First-principles data

formula & space group & functional & wavenumber of the most intense infrared band [1/cm] & IR intensity of the most intense mode [km/mol] & sum of infrared (IR) band intensities [km/mol] & largest ω$_{LO}$ among the polar modes [1/cm] \\
\hline
PdB$_{2}$S$_{4}$O$_{16}$ & P-1 & r2SCAN+rVV10 and r2SCAN & 976 & 4863 & 18729 & 1418 \\
In$_{2}$TeSe$_{2}$ & I4$_{1}$md & r2SCAN+rVV10 and r2SCAN & 166 & 384 & 680 & 239 \\
cubic YOF & F-43m & DFT (r2SCAN) & 268 & 1620 & 1770 & 564 \\
CaTe$_{2}$O$_{5}$ & P2$_{1}$/c & DFT (r2SCAN) & 649 & 562 & 5532 & 796 \\
Pd$_{4}$TiHf$_{2}$Sb$_{4}$ & I-42m & DFT (r2SCAN) & 231 & 512 & 1698 & 239 \\
Ga$_{2}$ZnTe$_{2}$Se$_{2}$ & P1 & r2SCAN+rVV10 and r2SCAN & 197 & 212 & 1260 & 259 \\
BaTeS$_{2}$ & Imm2 & r2SCAN+rVV10 and r2SCAN & 330 & 218 & 688 & 358 \\
InBiBa$_{4}$O$_{8}$ & Cmmm & DFT (r2SCAN) & 291 & 1385 & 9791 & 637 \\